Calculated properties

CH3C(O)2CHC(CH3)O* dissociation to acac* and O* on Ni(111), acac: acetylacetonate by rev-vdW-DF2 (remark: not checked against measurements) -> reaction energy (each species adsorbed separately) -1.05 eV
tungsten incorporated at one Si lattice site 2.5 Å beneath the Si-terminated (112) surface of WSi2 (tetragonal) by BEEF-vdW on rescaled rev-vdW-DF2 geometries (remark: the same calculation in rev-vdW-DF2 missed its lab check on pure metals) -> substitution energy (W taken from solid W, Si returned to solid Si) 2.01 eV, segregation energy (from the like site 4.4 Å deep, negative if this site is favored) -0.32 eV